Computed values

According to r2SCAN, a Ga atom (bonded to 4 O; 3.70 Å from the defect) at interstitial H (charge -1; as H on metal; nearest metals In at 1.9 Å, In at 2.3 Å, Ga at 3.0 Å, Ga at 3.1 Å and In at 3.2 Å) in non-crystalline In-Ga oxide of metal composition In:Ga = 2:1 (remark: not checked against measurements; a learned potential made the glass; usually not the lowest form at this charge; without the cell's charged background, about 0.2 eV higher per unit of positive charge; with the core hole its sign may differ) has an initial-state Ga 1s binding-energy shift (relative to its element's mean in the defect-free film) of 0.09 eV and an initial-state Ga 1s binding-energy shift (relative to the same atom without the defect) of -0.04 eV.
At the r2SCAN level, a Ga atom (bonded to 4 O; 3.76 Å from the defect) at an O vacancy with one H 3.0 Å away (charge +1; as H on metal; the missing O was bonded to 2 In and 2 Ga; the metals nearest to the vacant site are In at 2.2 Å, Ga at 2.4 Å, Ga at 2.4 Å, In at 2.8 Å and Ga at 3.4 Å) in amorphous In-Ga oxide (In:Ga = 1:1) (remark: not checked against measurements; a learned potential made the glass; without the cell's charged background, about 0.2 eV higher per unit of positive charge; with the core hole its sign may differ) shows an initial-state Ga 1s binding-energy shift (relative to its element's mean in the defect-free film) of -0.19 eV and an initial-state Ga 1s binding-energy shift (relative to the same atom without the defect) of -0.13 eV.
At the r2SCAN level, a Ga atom (with a share of the trapped electrons; neighbours O at 1.85, 1.94 and 2.00 Å; nearest metal Ga at 2.47 Å; 0.93 Å from the defect) at an O vacancy (charge 0; the missing O was bonded to 2 Ga and 1 Zn; nearest metals Ga at 0.9 Å, Ga at 2.0 Å, Zn at 2.2 Å, Zn at 2.9 Å and Ga at 3.2 Å) in a-InGaZnO (In:Ga:Zn = 2:3:1) (remark: not checked against measurements; a learned potential made the glass; includes a lasting rearrangement of the glass; with the core hole its sign may differ) shows an initial-state Ga 1s binding-energy shift (relative to its element's mean in the defect-free film) of 0.31 eV and an initial-state Ga 1s binding-energy shift (relative to the same atom without the defect) of 0.27 eV.
According to r2SCAN, a Ga atom (bonded to 4 O; 2.40 Å from the defect) at an O vacancy holding one H (charge +1; as H on metal; the missing O was bonded to 2 Ga and 2 Zn; nearest metals Zn at 1.9 Å, Ga at 1.9 Å, Zn at 2.4 Å, Ga at 2.4 Å and Zn at 3.4 Å) in amorphous Ga-Zn oxide (Ga:Zn = 2:1) (remark: not checked against measurements; a learned potential made the glass; without the cell's charged background, about 0.2 eV higher per unit of positive charge; with the core hole its sign may differ) has an initial-state Ga 1s binding-energy shift (relative to its element's mean in the defect-free film) of 0.59 eV and an initial-state Ga 1s binding-energy shift (relative to the same atom without the defect) of 0.46 eV.